Calculated properties

- GeSi7 in No. 215: r²SCAN+rVV10 particle elongation (Gibbs–Wulff construction) 1, flatness of the Wulff construction 1, average surface energy γ_avg of the Wulff particle 1.61 J/m2, energy of formation for a particle 5 nanometres in size 0.258 eV/atom, sphericity (Wulff construction) 0.96
- ZrGe3 in No. 63: r²SCAN+rVV10 shear modulus 75 GPa, Young's modulus of elasticity 183 GPa
- Y4PtTe in No. 62: r2SCAN meta-GGA magnetization M 0.0 μB/atom
- Y3InO6 in No. 148: r2SCAN meta-GGA depth of the in-gap state of the self-trapped hole 1.23 eV, E_ST(h⁺) 0.43 eV
- 3R-niobium disulfide in No. 160: rev-vdW-DF2 formation energy per atom -1.1 eV/atom [measured: NbS2 (phase not stated): formation enthalpy -356 kJ/mol (298.15 K)]
- BaAgInSn2 in No. 119: r²SCAN+rVV10 mass density 6.96 g/cm^3, energy above the convex hull of competing phases 38 meV atom⁻¹, cohesive energy of the solid 3.45 eV/atom, density of states at the Fermi energy 0.19 per eV per atom
- YFe(BO3)2 in No. 148: HSE06 hybrid DFT volume 10 Å3/atom
- Ta5Mo in No. 123, (103) surface: r²SCAN+rVV10 surface formation energy 3.0 J/m2
- Rh2PtSn4 in R-3m: r2SCAN meta-GGA lowest antisite pair formation energy 0.14 eV
- pyrochlore lutetium stannate: G₀W₀@r²SCAN (with r²SCAN's spin-orbit coupling added) calculated direct bandgap E_g,dir (G0W0 with SOC) 4.98 eV, calculated difference between the direct and fundamental band gaps (G0W0+SOC) 0.00 eV
- PtPbSb in No. 10: r2SCAN meta-GGA bulk modulus 87 GPa
- MgTeO4 in No. 13, (010) surface: HSE06, as a correction to r²SCAN+rVV10 (remark: about 0.4 eV more on a face of like energy) HSE06 ionization potential of the most stable surface 8.47 eV, depth of the HSE06 conduction band minimum below the vacuum level 4.54 eV
- Pt2GaSi2 in P63/mmc: r2SCAN meta-GGA shear modulus 52 GPa, Young's modulus of elasticity 141 GPa
- ThCCl in No. 12: r²SCAN+D4 volume 22 Å3/atom
- Nd4Pt3Ga16 in P4/mmm: r2SCAN meta-GGA (remark: 4f moments left out) magnetization M 0.0 μB/atom
- Zr5RuSb3 in P63/mcm, (10-10) surface: r2SCAN meta-GGA E_vac − E_F 4.3 eV
- La2ZrS5 in Pnma: r2SCAN meta-GGA formation energy per atom -2.3 eV/atom
- Fe8Ni in I4/mmm, (310) surface: r2SCAN meta-GGA E_vac − E_F 4.0 eV
- CuSbS3 in No. 148: r²SCAN+rVV10 volume 21 Å3/atom
- BaPdS2 in No. 63: r²SCANh magnetization M 0.0 μB/atom
- Zn4Al in R-3m, (01-18) surface: r2SCAN meta-GGA surface formation energy 0.7 J/m2
- Mn3Fe13 in No. 38, (100) surface: r2SCAN meta-GGA surface formation energy 2.2 J/m2
- Nb4Ru in No. 12, (40-1) surface: r2SCAN meta-GGA (remark: on (40−1), with the saddle 0.63 eV below the gas) E_a(H2O(g) dissociative adsorption, r2SCAN) 0.00 eV
- Zn5SeS4 in No. 82: HSE06 hybrid DFT calculated E_gap 3.1 eV